Calculated properties

Within PET-OMat-S (machine-learned potential), TiNbRu2 (Cmcm) is found to have a bulk elastic modulus of 215 GPa. NaTlTe₂ (R3̄m) was studied in PET-OMat-S (machine-learned potential), where its mean atomic volume equals 32.7 Å³ per atom. Within PBEsol, In₃Al₄P₆As (R3m) is found to have a hole effective mass (harmonic mean over directions) of 0.296 mₑ. Within PBEsol, LaPdGe₂Si (I4mm) (+2% biaxial strain in the (100) plane) is found to have a D(E) averaged from about 0.2 eV below to about 0.2 eV above EF of 0.258 states/eV per atom and a ⟨σ∥⟩ (tension positive) of 2.639 GPa.